DD-PBE0 on HSE06 geometries predicts that a vanadium atom occupying a hafnium lattice site in monoclinic HfO₂ (charge 0, spin 1/2, about C1 symmetry, nucleus: O with 1 V at 2.08 Å and 3 Hf at 2.15 to 2.25 Å, 2.08 Å from the atom with the most spin) has an isotropic hyperfine interaction with the oxygen-17 nucleus of 2.79 MHz, a ¹⁷O anisotropic HFCC A_aniso (A∥ = A_iso + 2A_aniso) of 2.01 MHz, a CQ(¹⁷O) of -1.88 MHz and a spin density integrated over the atom's Voronoi cell of -0.004 electrons. r2SCAN on HSE06 geometries gives P on Si's site next to a vacancy of Hf in HfSiO4 in I41/amd (charge 0, spin 1/2, about C1 symmetry, nucleus: O with 1 Si at 1.63 Å and 2 Hf at 2.11 to 2.26 Å, 2.85 Å from the atom with the most spin) (remark: this charge is never the stable one; in a test radical the isotropic part was over 25% off the all-electron value) an isotropic hyperfine interaction with the oxygen-17 nucleus of -3.96 MHz and a ¹⁷O anisotropic HFCC A_aniso (A∥ = A_iso + 2A_aniso) of -3.54 MHz. DD-PBE0 on HSE06 geometries predicts that a Hᵢ-Ti_Hf pair in ordered Hf₀.₅Zr₀.₅O₂ in Pc, #7 (polar orthorhombic phase, Hf and Zr in alternate (001) planes, charge -2, spin 1/2, about C1 symmetry, nucleus: O with 1 Hf at 2.02 Å, 1 Ti at 2.12 Å and 1 Zr at 2.13 Å, 2.12 Å from the atom with the most spin) has an isotropic hyperfine interaction with the oxygen-17 nucleus of 2.15 MHz, a ¹⁷O anisotropic HFCC A_aniso (A∥ = A_iso + 2A_aniso) of -2.11 MHz, a CQ(¹⁷O) of 1.65 MHz and a spin density integrated over the atom's Voronoi cell of 0.016 electrons. DD-PBE0 on HSE06 geometries gives Ni_Y in cubic Y₂O₃ in Ia-3, #206 (charge 0, spin 1/2, on the Y site with 6 O at a mean 2.28 Å, about Ci symmetry, nucleus: O with 1 Ni at 2.00 Å and 3 Y at 2.32 to 2.37 Å, 2.0 Å from the atom with the most spin, mean of 2 alike) an isotropic hyperfine interaction with the oxygen-17 nucleus of -2.29 MHz, a ¹⁷O anisotropic HFCC A_aniso (A∥ = A_iso + 2A_aniso) of 9.34 MHz, a CQ(¹⁷O) of -6.11 MHz and a spin density integrated over the atom's Voronoi cell of -0.068 electrons. r2SCAN on HSE06 geometries gives an Oᵢ-Ge_Zr pair in baddeleyite (ZrO₂) (charge +1, spin 1/2, about C1 symmetry, nucleus: O with 1 Ge at 1.86 Å and 2 Zr at 2.08 to 2.19 Å, 3.33 Å from the atom with the most spin) (remark: in a test radical the isotropic part was over 25% off the all-electron value) an isotropic hyperfine interaction with the oxygen-17 nucleus of -12.8 MHz and a ¹⁷O anisotropic HFCC A_aniso (A∥ = A_iso + 2A_aniso) of -9.81 MHz. HSE06 gives Ni_Ti in rutile TiO₂ in P4₂/mnm, #136 (charge -2, spin 1, about D2h symmetry, nucleus: O with 3 Ti at 1.94 to 1.97 Å, 4.53 Å from the atom with the most spin, mean of 2 alike) an isotropic hyperfine interaction with the oxygen-17 nucleus of -0.33 MHz, a ¹⁷O anisotropic HFCC A_aniso (A∥ = A_iso + 2A_aniso) of -0.25 MHz, a CQ(¹⁷O) of 1.66 MHz, a ηQ of 0.67 and a spin density integrated over the atom's Voronoi cell of 0.002 electrons. DD-PBE0 on HSE06 geometries gives a Ga_Si-As_Si pair in alpha-quartz SiO₂ (charge +1, spin 1/2, about C1 symmetry, nucleus: O with 2 Si at 1.59 to 1.64 Å, 2.54 Å from the atom with the most spin) (remark: HSE06, which gave the structure, may spread the hole too far) an isotropic hyperfine interaction with the oxygen-17 nucleus of -3.66 MHz, a ¹⁷O anisotropic HFCC A_aniso (A∥ = A_iso + 2A_aniso) of -7.36 MHz, a CQ(¹⁷O) of -5.36 MHz and a spin density integrated over the atom's Voronoi cell of 0.036 electrons. PBEsol on HSE06 geometries gives Sc_Mg in MgO (charge 0, spin 1/2, about D4h symmetry, nucleus: O with 5 Mg at 2.08 to 2.13 Å and 1 Sc at 2.14 Å, 2.14 Å from the atom with the most spin, mean of 2 alike) (remark: not a gapped ground state in this method) an isotropic hyperfine interaction with the oxygen-17 nucleus of -16.7 MHz, a ¹⁷O anisotropic HFCC A_aniso (A∥ = A_iso + 2A_aniso) of -0.25 MHz, a CQ(¹⁷O) of 0.58 MHz and a spin density integrated over the atom's Voronoi cell of 0.003 electrons. PBEsol on HSE06 geometries predicts that Ruᵢ in corundum (Al₂O₃) (charge -1, spin 1/2, about C1 symmetry, nucleus: O with 3 Al at 1.86 to 2.01 Å and 1 Ru at 2.01 Å, 2.01 Å from the atom with the most spin) (remark: this charge is never the stable one) has an isotropic hyperfine interaction with the oxygen-17 nucleus of -3.52 MHz, a ¹⁷O anisotropic HFCC A_aniso (A∥ = A_iso + 2A_aniso) of -5.97 MHz and a spin density integrated over the atom's Voronoi cell of 0.036 electrons. DD-PBE0 on HSE06 geometries predicts that Ru on Ti's site in tetragonal SrTiO3 in I4/mcm (charge -1, spin 1/2, about C4h symmetry, nucleus: O with 2 Ti at 1.94 to 1.98 Å and 2 Sr at 2.66 to 2.69 Å, 4.26 Å from the atom with the most spin, mean of 4 alike) (remark: some of the distortion may be the host's own) has an isotropic hyperfine interaction with the oxygen-17 nucleus of -0.52 MHz, a ¹⁷O anisotropic HFCC A_aniso (A∥ = A_iso + 2A_aniso) of -0.62 MHz, a CQ(¹⁷O) of -1.03 MHz and a spin density integrated over the atom's Voronoi cell of 0.003 electrons. PBEsol on HSE06 geometries gives an Al_Ge-Al_Ge pair in rutile GeO₂ in P4₂/mnm, #136 (charge -1, spin 1/2, about Cs symmetry, nucleus: O with 1 Ge at 1.97 Å and 2 Al at 1.97 to 2.01 Å, with the most spin) an isotropic hyperfine interaction with the oxygen-17 nucleus of -17.2 MHz, a ¹⁷O anisotropic HFCC A_aniso (A∥ = A_iso + 2A_aniso) of -60.9 MHz, a CQ(¹⁷O) of -2.73 MHz and a spin density integrated over the atom's Voronoi cell of 0.409 electrons. PBEsol on HSE06 geometries predicts that an Oᵢ-Ga_In pair in cubic In₂O₃ (charge +1, spin 1/2, on the In site with 6 O at a mean 2.19 Å, about C1 symmetry, nucleus: O with 1 Ga at 1.96 Å and 3 In at 2.18 to 2.29 Å, 2.57 Å from the atom with the most spin) has an isotropic hyperfine interaction with the oxygen-17 nucleus of -4.36 MHz, a ¹⁷O anisotropic HFCC A_aniso (A∥ = A_iso + 2A_aniso) of -7.51 MHz and a spin density integrated over the atom's Voronoi cell of 0.045 electrons. HSE06 predicts that a Mg_Ga-C_O pair in beta-Ga₂O₃ (charge +2, spin 1/2, on the O site with 3 Ga at a mean 1.91 Å and the Ga site with 6 O at a mean 2.00 Å, about C1 symmetry, nucleus: O with 1 C at 1.40 Å and 2 Ga at 1.95 to 2.05 Å, 1.4 Å from the atom with the most spin) has an isotropic hyperfine interaction with the oxygen-17 nucleus of -24.5 MHz, a ¹⁷O anisotropic HFCC A_aniso (A∥ = A_iso + 2A_aniso) of -17.0 MHz, a CQ(¹⁷O) of 8.34 MHz, a ηQ of 0.74, a spin density integrated over the atom's Voronoi cell of 0.094 electrons and a Ns↑ − Ns↓ in the atom's PAW sphere of 0.003 electrons. DD-PBE0 on HSE06 geometries gives an In_Zn-Ag_Zn pair in ZnO (charge +1, spin 1/2, about C1 symmetry, nucleus: O with 4 Zn at 1.97 to 2.01 Å, 3.06 Å from the atom with the most spin) an isotropic hyperfine interaction with the oxygen-17 nucleus of -7.63 MHz, a ¹⁷O anisotropic HFCC A_aniso (A∥ = A_iso + 2A_aniso) of -2.28 MHz, a CQ(¹⁷O) of 0.64 MHz and a spin density integrated over the atom's Voronoi cell of 0.014 electrons.